Simulation summary

| crystal | space group | case | theory | remark | result | observed |
|---|---|---|---|---|---|---|
| Al3GaAs4 | P-43m | +3% biaxial strain in the (111) plane | hybrid DFT (HSE06) | - | computed smallest direct gap 1.489 eV | unstrained Ga0.25Al0.75As (alloy, F-43m): smallest direct gap = 2.42 eV (300 K, Schottky barrier photoresponse) |
| rubidium tin tribromide (RbSnBr3) | Pm-3m, #221 | +1% (111) biaxial strain | DFT (PBEsol) | - | volume 38.5 Å³ per atom | - |
| AuSbS2 | P3m1, #156 | - | DFT (PBEsol) | - | lattice constant a 4.458 Å; lattice constant c 5.854 Å; density 6.310 g/cm³; mean distance to the nearest neighbour 2.434 Å; shortest distance from S to its first shell of neighbours 2.432 Å; longest distance from S to its first shell of neighbours 2.635 Å | - |
| NaCl-type lithium iodide | - | - | SCAN | - | Poisson's ratio (Hill average) 0.235; longitudinal speed of sound in a polycrystal 3.190 km/s; transverse speed of sound in a polycrystal 1.876 km/s; elastic Debye temperature 205.6 K | Poisson's ratio = 0.261 (rock salt, single crystal, 295 K, Hill average of single-crystal constants, ultrasonic pulse), longitudinal speed of sound = 2.844 km/s (NaCl structure, polycrystal, derived from elastic constants and density, VRH average), transverse speed of sound = 1.609 km/s (NaCl structure, polycrystal, derived from elastic constants and density, VRH average), Debye temperature = 179.8 K (rock salt, single crystal, 295 K, from elastic constants, from Hill average velocities, ultrasonic pulse) |
| HfGe2Si3N8 | Cm, #8 | uniaxial strain ε = +1.6% along [001] | DFT (PBEsol) | - | lattice constant a 9.960 Å; lattice constant b 5.774 Å; lattice constant c 5.881 Å; density 6.274 g/cm³; mean distance to the nearest neighbour 1.871 Å; shortest distance from Hf to its first shell of neighbours 2.066 Å | - |
| Mo3NbTaW | Cmm2, #35 | - | DFT (PBE) | - | density of states within about 0.2 eV of the Fermi level 0.507 states/eV per atom | - |
| A-type yttrium sesquioxide | - | +2% (10-10) biaxial strain | DFT (PBEsol) | - | lowest optical phonon at the zone centre (negative if imaginary) 135.6 cm⁻¹ | - |
| MoW3S2Se6 | P3m1, #156 | +0.8% (0001) biaxial strain | GLLB-SC | - | mean electron effective mass 0.69 electron masses | - |
| lithium indate (LiInO2) | I4_1/amd, #141 | - | DFT (PBEsol) | - | mean electron effective mass 0.29 electron masses | - |
| GaBNP | Amm2, #38 | in the AlBNP lattice | r²SCAN+rVV10 | - | mean distance to the nearest neighbour 1.770 Å; mean distance from the Ga site to its first shell of neighbours 1.746 Å | - |
| Hg2MnGe2 | Fmmm, #69 | - | DFT (PBE) | not the ground state | density of states within about 0.2 eV of the Fermi level 0.368 states/eV per atom; spin polarisation near the Fermi level 50.77 %; largest spin moment on one atom 0.840 μB | - |
| MoTiS4 | P2/m, #10 | - | GFN1-xTB (tight binding) | doubtful: it relaxed to a cell whose proportions differ from the given one's by over 8% | lowest optical phonon at the zone centre (negative if imaginary) -54.58 cm⁻¹ | - |
| Ti2ZrHfSe8 | C222, #21 | - | SevenNet-l3i5+D3(BJ) (machine-learned potential) | doubtful: it relaxed to a cell whose proportions differ from the given one's by over 8% | lowest optical phonon at the zone centre (negative if imaginary) -86.15 cm⁻¹ | - |
| Si2GeSn | P3m1 | - | DFT (PBEsol) | - | volume 23.9 Å³ per atom | - |
| Fe6GaSn | P-6m2 | - | DFT (PBEsol) | - | net magnetic moment 1.65 μB per atom | - |
| La2YTiO6 | P3m1 | - | DFT (PBEsol) | - | density 6.172 g/cm³; mean distance to the nearest neighbour 2.229 Å; lattice constant a 3.720 Å; lattice constant c 11.46 Å; mean distance from the Ti site to its 4 nearest neighbours 2.108 Å | - |